Computed values

When the titanium vanadium chloride TiVCl6 (space group #34) is calculated with PBE, the mean atomic volume is 25 A^3/atom.
We ran r2SCAN with independent particles and HSE06's gap, at long wavelengths on K1 Li1 O7 S2 (space group #1) (gap: HSE06, wavelength: 589, thickness: 500) and found that its independent-particle refractive index in the long-wavelength limit is 1.51 and its IPA birefringence Δn(0) in the static limit is 0.010.
When the thallium bismuth oxide TlBiO2 (space group #82) is calculated with PBEsol, the formation energy per atom is -0.9 eV atom⁻¹.
When Pa2C2Te (space group P-3m1) is calculated with r2SCAN, the formation energy per atom is -0.8 eV atom⁻¹.